DFT results

* Re3Ni in P63/mmc: phonons alone in r²SCAN, at 300 K mean free path of electrons at 300 K in r2SCAN 14.9 nm